At the r2SCAN level, Ba2CuAgCd2S5 (Cm) (ε_biax = +1.5% in the (001) plane) shows an energy relative to the unstrained cell of 3.058 meV/atom and a mean in-plane stress, positive in tension of 1.359 GPa.
At the PET-MAD-S 1.6 (machine-learned potential) level, NiAs-type ScTe (uniaxially strained by +3% along [11-20], zero transverse strain) shows an energy relative to the unstrained cell of 6.328 meV/atom and a uniaxial stress, positive in tension of 2.527 GPa.
At the Stillinger-Weber (force field) level, ordered Hg0.125Zn0.875S0.75Te0.25 (P3m1) (ε_biax = +3% in the (0001) plane) shows an energy relative to the unstrained cell of 21.43 meV/atom and a mean in-plane stress, positive in tension of 4.574 GPa.
According to HISS+SOC, Hg3SeTe2 (I-4m2) (under uniaxial strain of -1.5% in the [100] direction) has an energy relative to the unstrained cell of 1.246 meV/atom and a uniaxial stress, positive in tension of -0.799 GPa.
At the LDA level, tetragonal zircon BiVO4 (I41/amd) (ε_biax = +0.75% in the (001) plane) shows an energy relative to the unstrained cell of 0.899 meV/atom and a mean in-plane stress, positive in tension of 1.589 GPa.
According to PET-OMat-S (machine-learned potential), CoPS (Pmn21) (-1% uniaxial strain along [100]) has an energy relative to the unstrained cell of 0.845 meV/atom and a uniaxial stress, positive in tension of -1.997 GPa.
According to HSE06, tau-MnAl (P4/mmm) (under uniaxial strain of -1% in the [100] direction) (remark: doubtful) has an energy relative to the unstrained cell of 0.925 meV/atom and a uniaxial stress, positive in tension of -1.828 GPa.
According to revTPSS, ordered Si0.5Ge0.5 (P63mc) (+1% biaxial strain in (10-10), no Poisson relaxation) has an energy relative to the unstrained cell of 2.622 meV/atom and a mean in-plane stress, positive in tension of 1.938 GPa.
According to WC, AgAlS2 (P3m1) (ε_biax = -1.5% in the (0001) plane) has an energy relative to the unstrained cell of 4.002 meV/atom and a mean in-plane stress, positive in tension of -2.437 GPa.
According to MACE-MPA-0 (machine-learned potential), SrMoF6 (I4/m) (+2% uniaxial strain along [110]) (remark: doubtful) has an energy relative to the unstrained cell of 2.925 meV/atom and a uniaxial stress, positive in tension of 2.032 GPa.
At the CHGNet 0.3.0 (machine-learned potential) level, Ba2GaNbO6 (Fm-3m) (ε_biax = +1.5% in the (111) plane) shows an energy relative to the unstrained cell of 4.946 meV/atom and a mean in-plane stress, positive in tension of 3.831 GPa.
According to r2SCAN, In2Al3N5 (R3m) (+2% biaxial strain in the (0001) plane, other dimensions held) has an energy relative to the unstrained cell of 12.32 meV/atom and a mean in-plane stress, positive in tension of 7.636 GPa.
According to PBEsol, rock-salt BaO (+4.5% [001]/[110] shear strain) has an energy relative to the unstrained cell of 4.470 meV/atom and a shear stress of 1.543 GPa.
According to r2SCAN, Bi6WO12 (R-3) (+4.5% shear strain between [1-100] and [11-20]) has an energy relative to the unstrained cell of 2.697 meV/atom and a shear stress of 1.212 GPa.
At the r2SCAN level, RbLaSnBr6 (P312) (+2% biaxial strain in the (11-20) plane, other dimensions held) shows an energy relative to the unstrained cell of 2.274 meV/atom and a mean in-plane stress, positive in tension of 0.415 GPa.
At the PET-OMat-S (machine-learned potential) level, Li2NaInCl6 (R3) (ε_biax = -0.8% in the (10-10) plane) shows an energy relative to the unstrained cell of 0.373 meV/atom and a mean in-plane stress, positive in tension of -0.330 GPa.